First-principles data

Calculations on the point defect Agᵢ in alpha-Al₂O₃ (space group R-3c) (charge +2, spin 1/2, about Ci symmetry, nucleus: Al with 6 O at 1.79 to 2.10 Å, 2.3 Å from the atom with the most spin, mean of 2 alike) with DFT-HSE06 (remark: the isotropic part lacks core polarization) yield a principal ²⁷Al hyperfine coupling of smallest magnitude of -11.2 MHz, an intermediate-magnitude principal value of the ²⁷Al hyperfine tensor of -11.4 MHz and a largest-magnitude principal component of A(²⁷Al) of -12.3 MHz.
Calculations on the (Ti(Al) + Ga(Al)) complex in AlN (charge 0, spin 1/2, about C1 symmetry, nucleus: Al with 4 N at 1.88 to 1.90 Å, 3.03 Å from the atom with the most spin) with DFT-HSE06 (remark: the isotropic part lacks core polarization) yield a principal ²⁷Al hyperfine coupling of smallest magnitude of 18.9 MHz, an intermediate-magnitude principal value of the ²⁷Al hyperfine tensor of 19.7 MHz and a largest-magnitude principal component of A(²⁷Al) of 21.9 MHz.
With DFT-HSE06, we obtain for the (F(O) + Al(Si)) complex in zircon-type HfSiO₄ (charge -1, spin 1/2, about Cs symmetry, nucleus: Al with 3 O at 1.70 Å and 1 F at 1.74 Å, part of the defect, 3.84 Å from the atom with the most spin) (remark: this charge is never the stable one; the isotropic part lacks core polarization) a principal ²⁷Al hyperfine coupling of smallest magnitude of -0.01 MHz, an intermediate-magnitude principal value of the ²⁷Al hyperfine tensor of -0.46 MHz and a largest-magnitude principal component of A(²⁷Al) of 0.51 MHz.
With DFT-HSE06, we obtain for the (Ge(La) + Al(La)) complex in hexagonal La₂O₃ (space group P-3m1) (charge 0, spin 1/2, about C1 symmetry, nucleus: Al with 4 O at 1.77 to 1.86 Å, part of the defect, 3.21 Å from the atom with the most spin) (remark: this charge is never the stable one; the isotropic part lacks core polarization) a principal ²⁷Al hyperfine coupling of smallest magnitude of 6.33 MHz, an intermediate-magnitude principal value of the ²⁷Al hyperfine tensor of 6.53 MHz and a largest-magnitude principal component of A(²⁷Al) of 10.9 MHz.
With DFT-HSE06, we obtain for the (N(O) + Al(Hf)) complex in HfO₂ (space group Pca2₁) (charge +1, spin 1/2, on the O site with 3 Hf at a mean 2.10 Å, about C1 symmetry, nucleus: Al with 4 O at 1.81 to 2.02 Å and 1 N at 1.93 Å, part of the defect, 1.93 Å from the atom with the most spin) (remark: the electron may be partly the host's own; the isotropic part lacks core polarization) a principal ²⁷Al hyperfine coupling of smallest magnitude of -32.4 MHz, an intermediate-magnitude principal value of the ²⁷Al hyperfine tensor of -34.0 MHz and a largest-magnitude principal component of A(²⁷Al) of -35.1 MHz.
With DFT-HSE06, we obtain for the (O(N) + Al(Si)) complex in sinoite (Si₂N₂O) (charge -1, spin 1/2, about C1 symmetry, nucleus: Al with 2 O at 1.71 to 1.74 Å and 2 N at 1.83 to 1.84 Å, part of the defect, 3.65 Å from the atom with the most spin) (remark: this charge is never the stable one; the isotropic part lacks core polarization) a principal ²⁷Al hyperfine coupling of smallest magnitude of -0.32 MHz, an intermediate-magnitude principal value of the ²⁷Al hyperfine tensor of 0.38 MHz and a largest-magnitude principal component of A(²⁷Al) of -0.39 MHz.